Computed values

At the r²SCAN+rVV10 with HSE06 band edges level, an Al interstitial (Al(i)) in Al4SnSe7 (Pc, no. 7) (remark: further charges may be stable) shows a ZPL (e⁻ capture at q = +2) of 2.17 eV, a Franck–Condon shift for electron capture at charge +2 of 0.58 eV, an average phonon energy for electron capture in charge state +2 of 25 meV, a classical electron capture barrier ΔEb (initial charge +2) of 1.10 eV, an Eem (radiative e⁻ capture, initial charge +2) of 1.60 eV and a photoluminescence linewidth at room temperature for recombination of a conduction-band electron with the defect in charge state +2 of 0.42 eV.

According to r²SCAN+U, the (100) face of VB2O4 (C2/c, no. 15) (B termination above O) has a γ_surf of 0.52 J m-2.

At the r2SCAN level, the (101) face of SrZnSbF (P4/nmm, no. 129) (Sb termination above ZnF, from the bulk band edges) shows an ionization potential (IP) of 4.21 eV.

At the HSE06 level, the (10-1) face of Ga2V2O7 (C2/c, no. 15) (2 O termination above V (out of GaV), Ga (out of GaV) and O, from the bulk band edges) shows an ionization potential (IP) of 7.29 eV.

At the r2SCAN level, AgNb3O8 (Ibam) shows a calculated Eg (direct) of 1.90 eV.

According to r²SCAN with HSE06 band edges, Al on Ti's site in Ti2SnO6 (P-31m) (remark: further charges may be stable) has a ZPL (e⁻ capture at q = 0) of 2.62 eV, a Franck–Condon shift for electron capture at charge 0 of 1.08 eV, an average phonon energy for electron capture in charge state 0 of 56 meV, a lower-bound Huang-Rhys factor for capture of an electron by the defect with charge 0 of 19.3, a classical electron capture barrier ΔEb (initial charge 0) of 0.56 eV and an Eem (radiative e⁻ capture, initial charge 0) of 1.55 eV.

According to r2SCAN, the (111) surface of LaRhSi (P213) (ending in half a plane of La over Rh and, on the other side, ending in half a plane of La over Si) has a mean surface energy γ of 1.50 J m-2 and a mean surface stress (fxx + fyy)/2 (tension positive) of 1.3 N/m.

According to HSE06, a configurationally random alloy of Cd0.25Mg0.75GeAs2 (I-42d, no. 122) has a calculated E_gap of 1.29 eV.

According to HSE06, a vacancy of O next to interstitial H in α-quartz GeO2 (P3121) (remark: v_O–H_i(+3) may not be converged) has a pair binding energy ((v(O)–H(i)) (q = +3) formed from v(O) (q = +2) + H(i) (q = +1), positive = bound) of -0.78 eV.

At the r²SCAN+rVV10 with HSE06 band edges level, Sb replacing Se (SbSe) in γ-gallium selenide (R3m, no. 160) (Wyckoff site 3a, x = 0, y = 0, z = 0.29) shows a (0/−1) level relative to the valence band maximum of 0.14 eV and a (0/−1) level's depth below the conduction band minimum of 1.70 eV.

According to r²SCAN+rVV10, TlAcI (P-3m1, no. 164) has an exfoliation energy (E_exf) of 11.6 meV/Å², an E_exf per atom of 39 meV per atom and a monolayer E_vac − E_VBM of 4.04 eV.

At the r²SCAN+rVV10 with HSE06 band edges level, cadmium sulphide (P6_3mc, no. 186) shows a p-type limit of EF − EV of -0.09 eV and an n-type doping limit (E_CBM − EF) of -0.87 eV.